Simulation summary

scalar-relativistic MP2 run on pair of neutral V and Te atoms in vacuum, head-on impact, CM-frame energies, lowest electronic state obtained (remark: not checked against measurements) finished: minimum approach distance at an energy of 1 eV = 1.876 angstrom, minimum approach distance at an energy of 3 eV = 1.798 angstrom, minimum approach distance at an energy of 10 eV = 1.633 angstrom, minimum approach distance at an energy of 30 eV = 1.410 angstrom, minimum approach distance at an energy of 100 eV = 1.129 angstrom, minimum approach distance at an energy of 300 eV = 0.863 angstrom
rev-vdW-DF2 run on palladium hydride (space group #225) (remark: not checked against measurements; counts from a falsely ferromagnetic state of an element; has imaginary modes) finished: formation energy = 0.0 eV atom⁻¹
DFT (LDA) run on NaCl-type Al₀.₇₅Sc₀.₂₅N with 2.08% Zn and 2.08% Si substitution on the cation sublattice, zero external stress, random alloy modelled by one Al₃₄Sc₁₂SiZnN₄₈ SQS (remark: not checked against measurements) finished: a-axis lattice parameter = 4.138 angstrom
PBE0-D3(BJ)/SMD//B3LYP-D4 run on GeH₂(OH)-SGeH₃ + Br₂ reaction in water (Ge–S bond oxidation, cluster model of GeS₂), 1 M etchant, +3 explicit H2O, multi-step oxidation (remark: this method missed its lab check; in ωB97M-V/SMD it lies below a neighboring minimum, so is no barrier from that side) finished: Gibbs free energy change at 25 °C from the isolated reactants to the third transition state (transfer of hydrogen) = -35.4 kJ mol⁻¹